First-principles data

## r-boron nitride, two-dimensional crystal, 4 monolayers
DFT (LDA) results
electron effective mass m*: 0.50 m_e

## Cd3ZnTe3Se [Amm2]
DFT-r2SCAN results
electron effective mass m*: 0.10 m_e

## K4Na4O2I3Cl [Amm2]
DFT-PBEsol results
remark: doubtful: it relaxed to a cell whose proportions differ from the given one's by over 8%
electron effective mass m*: 0.33 m_e

## Mo4TeS3Se4, two-dimensional crystal
DFT (LDA) results
electron effective mass m*: 0.53 m_e

## sodium tantalum niobium sulfide (Na2TaNbS6) [R3, no. 146]
DFT-PBE results
electron effective mass m*: 0.52 m_e

## 3R-molybdenum disulphide
DFT-PBEsol results
electron effective mass m*: 0.60 m_e
measured: MoS2 (P63/mmc): electron mass = 0.85 m_e (approximate, electron-doped surface layer, density of order 1e13 cm-2, ARPES)

## InS [P63/mmc], sheet, 2 layers
DFT (LDA) results
electron effective mass m*: 0.20 m_e

## Al6Sb4AsP [C222, no. 21]
DFT-PBE results
electron effective mass m*: 0.13 m_e

## Si3CO8 [C2]
DFT-PBEsol results
electron effective mass m*: 0.53 m_e

## zinc thiogallate (ZnGa2S4) [R-3m, no. 166], two-dimensional crystal, 2 monolayers
DFT (LDA) results
electron effective mass m*: 0.17 m_e

## WMoTe2Se2 [Pm]
revTPSS results
remark: doubtful
electron effective mass m*: 0.53 m_e

## InAl3O6 [Cm]
DFT-PBE results
electron effective mass m*: 0.34 m_e